Calculations on the gas-phase ion-pair formation e⁻ + Zr(NH2)3(NMe2) → Zr(NH2)2(NMe2)⁺ + NH2⁻ + e⁻ with B2GP-PLYP-D3(BJ)//ωB97X-D3(BJ) (remark: not checked against measurements) yield a reaction threshold energy from thermochemistry at 0 K of 9.08 eV.
Calculations on the reaction Si-N + H2O → Si-OH + H-N of one molecule with one Si-N bond in hydrogenated amorphous silicon nitride (SiN:H) with 20% H (modelled as Si44N62H26) (at the bond with the lowest transition state found) with PBE0-D3(BJ) on r2SCAN+rVV10 geometries (remark: barely checked against measurements; the glass is a bond-switching model; probably about 0.2 eV too low, to judge by coupled cluster on molecules) yield an Ea (from the molecule's lowest state next to the bond) of 0.65 eV.